BaO (barium monoxide) [P63/m] by HSE => theoretical band gap 2.43 eV; vs measured: BaO (rocksalt, Fm-3m): band gap 4.0 eV
Zn2FeV3O8 [R-3m] by r2SCAN+U => electrons per atom (filled shells, Zn 3d) 9.9, band centre from the valence band top (filled shells, Zn 3d) -6.16 eV, electrons per atom (filled shells, Fe 3d) 5.7, band centre from the valence band top (filled shells, Fe 3d) -6.92 eV, electrons per atom (filled shells, V 3d) 3.1, band centre from the valence band top (filled shells, V 3d) -2.69 eV
Pd2CuAu [P4/mmm] by r²SCAN => mean Bader basin volume (Pd) 15.2 Å³, mean Bader basin volume (Cu) 11.2 Å³, mean Bader basin volume (Au) 17.5 Å³
Sc2GeTe [R-3m] by r²SCAN => reflectance (450 nm) 41 %, reflectance (550 nm) 39 %, reflectance (633 nm) 44 %, reflectance (650 nm) 45 %
Ce2PuN4 [Pbam] by r²SCAN => effective density of valence states at 300 K 3e+20 per cm³, distance to the next valence band of its spin 0.00 eV, distance to the valence top of the other spin 1.01 eV
Ba2ScAlSe5 [Cmc21] by r2SCAN+rVV10 => electron mass (along a) 0.33 m_e, electron mass (along c) 0.67 m_e, electron mass (along b) 1.8 m_e
La6SnTe5 [C2/m] by r2SCAN+rVV10 => mean Bader basin volume (La) 24.9 Å³, mean Bader basin volume (Sn) 44.4 Å³, mean Bader basin volume (Te) 43.2 Å³
RbTl2MoF6 [P21/c] by HSE => sizes of the largest moments within atomic spheres (Mo) 1.76 μB